[HSE06 hybrid DFT] rhombohedral lanthanum aluminate, magnesium-fluorine pair (Mg_Al–F_O), in its lowest form at each charge (remark: rough, as the host's stress is far from linear; not checked against measurements): relaxation volume (charge +2, Fermi level at the valence band top) = 9.3 Å³, relaxation volume (charge +2, Fermi level at the conduction band bottom) = 6.4 Å³
[harmonic transition-state theory on optB88-vdW//rev-vdW-DF2] detachment of C2H5 from surface-bound Al(C2H5), with both C2H5 and Al staying adsorbed, on Al/Ru-terminated RuAl(110) (remark: the same calculation in rev-vdW-DF2 missed its lab check on barriers): log10 of the forward rate constant in s⁻¹ (200 °C) = 2.9, log10 of the forward rate constant in s⁻¹ (300 °C) = 4.5, log10 of the forward rate constant in s⁻¹ (400 °C) = 5.6, log10 of the backward rate constant in s⁻¹ (300 °C, per site at unit coverages) = 8.0
[ωB97M-V//ωB97X-D3(BJ)] gas-phase dissociation Ni(OH)(dmamp) → Ni(OH) + dmamp, dmamp: 1-dimethylamino-2-methyl-2-propoxo (remark: not checked against measurements; the double hybrid and the other functionals disagree): bond dissociation energy at 0 K = 4.44 eV
[r2SCAN meta-GGA] SiO2 on pseudomorphic Si0.75Ge0.25(001) with the in-plane lattice constant of Si, Si dangling bond (backed by two Si and one Ge, a centre of the Pb family) near the interface, 0.9 Å into the Si0.75Ge0.25 from interface 1, total charge 0, reaction: Si• + H2S → Si-SH + H (remark: one path at one site in one model; the released atom ends up bonded, not free; not checked against measurements): energy of the initial state relative to the neutral dangling bond alone and H2S in the gas = 0.39 eV, energy of the transition state relative to the neutral dangling bond alone and H2S in the gas = 0.81 eV, energy of the final state relative to the neutral dangling bond alone and H2S in the gas = -0.10 eV
[PBE0-D3(BJ)//ωB97X-D3(BJ)] the gas-phase dissociation WCl4(OiPr)2 → WCl3(OiPr)2 + Cl (remark: not checked against measurements): bond dissociation energy at 0 K = 2.64 eV
[HSE06-D3(BJ)//r2SCAN+rVV10] (100) surface of β-ZrF4 with one ZrF4 unit added, reaction Zr* + N2H4(g) → Zr(N2H4)* at the added Zr atom (originally bonded to 6 F), 1.54 nm² cell (remark: not checked against measurements): reaction energy of the ligand's uptake = -2.15 eV
[r2SCAN+rVV10] wurtzite Al0.67Sc0.33N(0001) film sandwiched between two Al(111) electrodes under short-circuit boundary conditions, 8 cation planes thick, ordered alloy with zigzag chains of the rarer cation, fcc Al strained to fit the film, abrupt single-domain model, polarized from bottom to top, with one N moved from the film's outermost layer into the electrode at the bottom interface, one per 55 Å², neutral cell (remark: not checked against measurements; an electrode reconstructed): distance from the emptied site to the nearest Sc (after relaxation) = 2.17 Å, distance from the emptied site to the nearest N (after relaxation) = 2.98 Å, distance from the emptied site to the nearest Al (after relaxation) = 1.77 Å, distance from the moved N to the nearest N (after relaxation) = 2.93 Å, distance from the moved N to the nearest Al (after relaxation) = 1.87 Å
[LAK on r2SCAN geometries] non-crystalline Ga-Zn oxide of metal composition Ga:Zn = 1:2, Zn atom (bonded to 5 O; 2.16 Å from the defect) at an O vacancy holding two H (charge +2; as one H on metal and a hydroxyl; the missing O was bonded to 1 Ga and 3 Zn; nearest metals Zn at 1.7 Å, Zn at 2.0 Å, Zn at 2.9 Å, Ga at 3.0 Å and Zn at 3.1 Å) (remark: such values missed their lab check; a learned potential made the glass; includes a lasting rearrangement of the glass): quadrupole coupling C_Q of ⁶⁷Zn = 17.9 MHz
[PBEsol ΔSCF on HSE06 geometries] Al2O3/Ga-terminated GaAs(001), added Mg atom (bonded to 3 O at 1.95 to 2.08 Å and 1 As at 2.50 Å; at the interface) at a Ga dangling bond (backed by two As and one O) with Mg in place of the Ga (charge 0; at the interface) in a stack (remark: atoms' shifts narrowly missed their lab check; one small model of the interface; includes a wider rearrangement of the stack; atoms move off their sites; the defect has rebonded away from its first site): core-level Mg 2p binding energy (from the valence band maximum of GaAs, calibrated to one measured line) = 49.58 eV
[PBEsol on r2SCAN geometries] Ni2Al3 (P-3m1), dissolved Os, rich limits set by the pure elements or spontaneous vacancies, ignoring other compounds (remark: the same calculation in r2SCAN missed its lab check): equilibrium activation energy of diffusion by Ni vacancies, from its most stable site (Ni-rich) = 4.86 eV, equilibrium activation energy of diffusion by Ni vacancies, from its most stable site (Al-rich) = 3.30 eV
[transition-state theory with Eckart tunneling on ωB97M-V//ωB97X-D3(BJ)] the gas-phase protolysis SnCl2I2 + HI → SnClI3 + HCl (remark: this method missed its lab check on rates): log10 of the reaction probability per collision (100 °C, high-pressure limit) = -15.7, log10 of the reaction probability per collision (200 °C, high-pressure limit) = -13.3, log10 of the reaction probability per collision (300 °C, high-pressure limit) = -11.7, log10 of the reaction probability per collision (400 °C, high-pressure limit) = -10.6
[r2SCAN meta-GGA] interstitial Nb impurity in hydrogenated silicon nitride dielectric (amorphous SiN:H, [H] = 20 at.%), charge +4, Fermi level at mid-gap, mean over cells' lowest sites (remark: not checked against measurements; the glass is a bond-switching model; the guest binds to a flaw of the glass in some cells): solution energy (against bulk Nb) = 6.53 eV, solution energy (against a free Nb atom) = 0.11 eV
[r2SCAN meta-GGA] amorphous multicomponent oxide with In, Ga and Zn cations in a mole ratio of 2:3:1, Zn atom (bonded to 4 O; 3.73 Å from the defect) at interstitial H (charge -1; as a hydroxyl; nearest metals Zn at 2.4 Å, Ga at 2.6 Å, In at 2.7 Å, In at 2.8 Å and Ga at 3.0 Å) (remark: not checked against measurements; a learned potential made the glass; it may ionize in a larger cell; metals trap two of the electrons, and in HSE06 such forms are almost never as stable as charge +1; without the cell's charged background, about 0.2 eV higher per unit of positive charge; with the core hole its sign may differ): initial-state Zn 1s binding-energy shift (relative to its element's mean in the defect-free film) = -0.56 eV, initial-state Zn 1s binding-energy shift (relative to the same atom without the defect) = -0.06 eV
[r2SCAN + transition-state theory] H interstitial in low-density amorphous InGaZnO4 (5.24 g/cm³), 168-atom sample no. 8 (remark: a learned potential made the glass; not checked against measurements): ratio of the proton's diffusivity to the deuteron's (at 100 °C) = 1.0, ratio of the proton's diffusivity to the deuteron's (at 200 °C) = 1.1, ratio of the proton's diffusivity to the deuteron's (at 300 °C) = 1.1, ratio of the proton's diffusivity to the deuteron's (at 400 °C) = 1.2
[r2SCAN meta-GGA] vacant O site in amorphous In–Al oxide (In:Al = 2:1), 10 sampled sites that can trap electrons, Fermi level at the conduction band minimum (remark: a learned potential made the glass; not checked against measurements): share of sites whose stable charge is +2 = 90 %, share of sites whose stable charge is 0 = 10 %
[RPBE on r2SCAN geometries] Ga on Ta's site in amorphous TaB2, mean over sites (remark: not checked against measurements; a learned potential made the glass; only 2 sites gave a value; sites were chosen for an easy hop of the host's atom): binding energy to a neighbouring Ta vacancy (positive if they attract) = 0.33 eV